Task: estimate the B3LYP-D4/C-PCM with no outer waters result for aqueous [TeF(OH)3(H2O)] (distorted square pyramidal, singlet).
Answer: r(Te–F) 2.085 angstrom, shortest tellurium–hydroxide bond length 1.967 angstrom, longest Te–OH bond length 2.044 angstrom and Te–OH2 bond length 2.750 angstrom